DFT results

InGaZnO4:Se (R3m) at a doping concentration of 7.7×10²⁰ cm⁻³ (1.56% of O replaced), layered crystal, Ga and Zn never sharing a layer, neutral dopant supercell, 3m site bonded to 1 Ga and 3 Zn, cell not relaxed after doping (undoped r2SCAN lattice), no spin-orbit | TASK on r²SCAN geometries (remark: not checked against measurements; another form is close in energy, and other methods may prefer it) | ΔE_CBM (doped minus undoped, host cores aligned) 0.039 eV | spectral weight retained by the conduction band edge 98 % | Se contribution to the conduction band minimum 0.7 %
2H-MoTe2 (P63/mmc) with P on 1.56% of the Te sites (4.1×10²⁰ cm⁻³), bulk layered crystal, periodic array of neutral dopants, at the undoped r2SCAN+rVV10 lattice, no spin-orbit coupling | r²SCAN on r²SCAN+rVV10 geometries (remark: not checked against measurements; its carriers are neither clearly free nor bound) | ΔE_CBM (doped minus undoped, host cores aligned) 0.026 eV | spectral weight retained by the conduction band edge 97 % | P contribution to the conduction band minimum 0.3 % | CBM spin splitting (minority − majority) 0.014 eV
Zn2SnO4 (P4122) with 12.5% of the Zn sites occupied by W (3.1×10²¹ cm⁻³), neutral dopants periodically arranged on sites of symmetry 2 with 6-fold oxygen coordination, undoped lattice constants from r2SCAN, SOC omitted | LAK on r²SCAN geometries (remark: not checked against measurements) | ΔE_CBM (doped minus undoped, host cores aligned) -0.049 eV | spectral weight retained by the conduction band edge 66 % | W contribution to the conduction band minimum 18 % | CBM spin splitting (minority − majority) 0.041 eV
antimony-doped ZnSe (F-43m) with a dopant concentration of 6.9×10²⁰ atoms/cm³ (3.12% of the selenium replaced), periodically repeated neutral impurity with -43m point symmetry, at the pure host's r2SCAN lattice constants, SOC not included | r²SCAN (remark: not checked against measurements; another form is close in energy, and other methods may prefer it; its carriers are neither clearly free nor bound) | ΔE_CBM (doped minus undoped, host cores aligned) 0.093 eV | spectral weight retained by the conduction band edge 97 % | Sb contribution to the conduction band minimum 1.3 % | CBM spin splitting (minority − majority) 0.006 eV